MoPt4 (C2/m), Ni substituting for Pt, 1 in 24; PET-OMat-S (machine-learned potential); substitution energy: 0.2 eV
Sc$_{2}$Pd (Fd-3m, no. 227), silver substitutional on palladium, 1 in 8; SOGGA (remark: doubtful: it includes the strain energy of another functional's geometry); substitution energy: 1.3 eV
TaWMo$_{2}$N$_{4}$ (P-3m1, no. 164), bismuth substitutional on molybdenum, 1 in 8; SevenNet-0 (machine-learned potential); substitution energy: 4.2 eV
Zr2Sn3S5Se5 (P3m1), As substituting for Se (site 5 of 5), 1 in 15; HSE06+D3(BJ) (remark: doubtful: it includes the strain energy of another functional's geometry); substitution energy: 2.6 eV
AgGaTe2 (I-42d), Hg substituting for Ga, 1 in 8; rVV10 (remark: doubtful: it includes the strain energy of another functional's geometry); substitution energy: 1.0 eV
ordered Hf$_{0.375}$Zr$_{0.5}$Ti$_{0.125}$N (R-3m, no. 166), selenium substitutional on nitrogen (next to 3 Hf and 3 Zr), 1 in 16; OFR2 (remark: doubtful: it includes the strain energy of another functional's geometry); substitution energy: 5.1 eV
TaMn$_{5}$Al$_{4}$ (P4/mmm, no. 123), rhenium substitutional on manganese (site 2 of 3), 1 in 20; r2SCAN+rVV10 (remark: doubtful: it includes the strain energy of another functional's geometry); substitution energy: -0.5 eV
Rh$_{7}$Pt (Fm-3m, no. 225), cobalt substitutional on platinum, 1 in 4; SevenNet-l3i5 (machine-learned potential); substitution energy: 0.2 eV
trigonal silver fulminate (AgNCO) (R-3, no. 148), mercury substitutional on silver, 1 in 6; r²SCAN; substitution energy: 1.0 eV
L10 manganese aluminum, chromium substitutional on aluminum, 1 in 16; r²SCAN (remark: doubtful); substitution energy: 0.7 eV
α-arsenic triselenide, silicon substitutional on arsenic (site 2 of 2), 1 in 16; LDA (remark: doubtful: it relaxed to a cell whose proportions differ from the given one's by over 8%); substitution energy: 0.1 eV
Sc3Zr (P-6m2), Nb substituting for Zr, 1 in 9; vdW-DF2 (remark: doubtful: it includes the strain energy of another functional's geometry); substitution energy: 0.4 eV
AgFeZr$_{2}$F$_{11}$ (C2/m, no. 12), hafnium substitutional on zirconium, 1 in 4; WC (remark: doubtful: it includes the strain energy of another functional's geometry); substitution energy: -0.3 eV
UCu$_{2}$Ge$_{2}$ (I4/mmm, no. 139), zinc substitutional on germanium, 1 in 10; MACE-MPA-0 (machine-learned potential); substitution energy: 0.6 eV
PdSn5 (Fmmm), Co substituting for Pd, 1 in 4; PET-OMat-S (machine-learned potential); substitution energy: 1.1 eV
Sr$_{2}$ScPd$_{7}$P$_{3}$ (I-4m2, no. 119), yttrium substitutional on strontium, 1 in 4; PET-OMat-S (machine-learned potential); substitution energy: -0.8 eV